First-principles data

KTaSiO5 [C2/c] / r²SCAN / total magnetic moment per atom 0.00 Bohr magnetons per atom
ScTi2GeN2 [P63mc], (10-10) surface / r²SCAN / surface energy γ 1.39 J/m^2
LiY7Ni7TiF40 [P1] / r2SCAN+U (remark: the magnetic order is undecided) / site magnetic moment (max.) 1.75 μB / spontaneous magnetization 0.03 T / magnetic energy difference ΔE = E_other − EFM (lowest-energy other order) -8 meV per magnetic atom
Ge2As2Te5 [P-3m1] / rev-vdW-DF2 / ρ 6.25 g/cc / decomposition energy (negative if stable) 7 meV/atom [observed: density = 6.3 g/cm³ (trigonal, X-ray density)]
monoclinic yttrium borate / HSE06's gap, shifted by Allen-Heine-Cardona theory (r2SCAN) and a learned potential's expansion (of a structure that only it relaxed) / band gap energy Eg at T = 300 K (phonons calculated with r2SCAN) 6.33 eV
BeTiN2 [Pna21] / r2SCANh / computed bandgap 3.43 eV
BS (boron monosulfide) [R3m] / HSE06+D3 / computed minimum direct band gap 4.16 eV / ρ 2.71 g/cc / decomposition energy (negative if stable) 7 meV/atom
ThZrO4 [Fd-3m] / r²SCAN / ρ 8.36 g/cc / decomposition energy (negative if stable) 120 meV/atom / E_coh 7.66 eV/atom